Calculated properties

Crystal & Case & Theory & Remark & Result \\
\hline
Mo(110), with half a layer of O in threefold hollows (2×1) & one impact of a neutral 35 eV Ar atom, incident along the normal, aimed at a point 0.1 Å from the highest atom, which is O, on a line that passes 0.10 Å from O 1.1 Å above the top and 1.65 Å from Mo at the top, slab at 0 K, depths below the host's highest atom, negative above it & r2SCAN molecular dynamics & one trajectory, not a mean & instantaneous separation r between the projectile and its nearest neighbour at 73.2 fs 2.86 Å; instantaneous separation r between the projectile and its nearest neighbour at 91.4 fs 3.11 Å; instantaneous separation r between the projectile and its nearest neighbour at 109.5 fs 3.43 Å; instantaneous separation r between the projectile and its nearest neighbour at 127.5 fs 3.84 Å \\
gas-phase reaction Sn(OH)Cl + H$_{2}$O → Sn(OH)$_{2}$ + HCl & - & ωB97M-V//ωB97X-D3(BJ) & - & molar reaction enthalpy Δ$_{r}$H at T = 298 K 63.6 kJ/mol; ΔG of reaction at 100 °C and 1 bar 66.7 kJ/mol; ΔG of reaction at 200 °C and 1 bar 67.4 kJ/mol; ΔG of reaction at 300 °C and 1 bar 68.0 kJ/mol; ΔG of reaction at 400 °C and 1 bar 68.4 kJ/mol \\